{"compound": "gas-phase dissociative ionization e⁻ + Ir(C5Me5)(C2H4)2 → Ir(C5Me5)(C2H4) + C2H4⁺ + 2 e⁻", "method": "ωB97M-V//ωB97X-D3(BJ)", "remark": "not checked against measurements", "0 K thermochemical limit for the reaction [eV]": 12.32}